crystal  space group  system  method  average nearest-neighbor distance [Å]  geometric slab thickness excluding atomic radii [Å]  shortest interatomic contact [Å]
SrMnIrP₂  I-4m2  (100) face, 5.9 Å thick film  DFT (PBEsol)  2.451  4.684  2.202
In₂Ga₂BAs₅  Cm  (010) face, 7.9 Å thick film  hybrid DFT (HSE06)  2.323  6.980  2.039
MgCoAs  Pnma  (010) surface, 9.8 Å film  DFT (r2SCAN)  2.427  8.207  2.213
Fr₂Tl₃I₅  C2/m  (010) face, 10.1 Å thick film  hybrid DFT (HSE06)  3.430  8.316  3.267